Simulation summary

Within HSE06 on r2SCAN geometries, an In atom (bonded to 5 O at 2.01 to 2.21 Å) in amorphous InGaZnO4 of low density (5.53 g/cm³) (defect-free, quenched sample 7) (remark: such values missed their lab check, which had only other elements; a learned potential made the glass) is found to have a ¹¹⁵In quadrupolar coupling constant C_Q of 102 MHz.
An In atom (bonded to 5 O at 2.07 to 2.24 Å) in amorphous In2O3 (melt-quench model no. 3, without defects) was studied in r2SCAN with semicore states (remark: such values missed their lab check, which had only other elements; a learned potential made the glass), where its ¹¹⁵In quadrupolar coupling constant C_Q equals 346 MHz.